Mo6ZnSi [Pm-3], (211) surface / r²SCAN / surface energy: 2.92 J/m2